Calculated properties

Ti2Se3Te [P-6m2], -1.2% uniaxial strain along [0001] by r2SCAN+D3(BJ) => average transverse strain 0.138 %
trigonal CaGe2S3 [P-3m1] by PBEsol => single-crystal elastic constant C13 48.18 GPa, single-crystal elastic constant C33 114.2 GPa, single-crystal elastic constant C44 62.87 GPa, ν_VRH 0.228, polycrystalline longitudinal sound velocity 5.814 km/s, v_t (polycrystal) 3.453 km/s
Fe6Cu3PdNi2 [P4/mmm] by r2SCAN => net magnetization 1.62 Bohr magnetons per atom
trigonal Cd6Se5Te [P-3m1] by vdW-DF-C09 => density of electronic states g(E) within roughly 0.4 eV on either side of the Fermi level 0.239 states/eV per atom
tetragonal Hf4FeIr3 [I4/mmm] by rev-vdW-DF2 => density of electronic states g(E) within roughly 0.2 eV on either side of the Fermi level 0.713 states/eV per atom, spin polarization around the Fermi energy 8.25 %, maximum spin magnetic moment on a single atom 1.321 μB
tetragonal Ti2Si3C5 [I-4m2] by r2SCAN => hole effective mass m_h* harmonically averaged over directions 0.671 m₀
Zr3CoSi3 [C2/m] by N12 => computed band gap 0.00 eV
monoclinic LiScTiCoCu2Al3 [Pm] by BEEF-vdW => ΔH_f -0.32 eV atom⁻¹
trigonal Al4NP2As [P3m1] by GFN1-xTB (tight binding) => cell volume per atom 19.3 A^3/atom
trigonal MgCeRu2P2 [P-3m1] by PET-OMat-S (machine-learned potential) => cell volume per atom 16.6 A^3/atom
NbW2S3Se3 [P3m1] by SCAN+rVV10 => density of electronic states g(E) within roughly 0.2 eV on either side of the Fermi level 0.298 states/eV per atom
MoRu6Co [Cmm2], +0.8% uniaxial strain along [010] by MACE-MPA-0 (machine-learned potential) => cell volume per atom 13.8 A^3/atom